Calculated properties

Sr2ZrSnO6 (P21/c)
functional: r²SCAN
heat of formation: -3.05 eV per atom